Computed values

According to DFT-r2SCAN, Ce-alloyed polar Pca2₁ ZrO2 with Ce on 18.8% of cation sites (fully relaxed Zr26Ce6O64 supercell, one special quasi-random structure) (remark: not checked against measurements) has a polycrystalline bulk modulus in the Hill approximation of 201 GPa and a Hill shear modulus, GH of 90 GPa.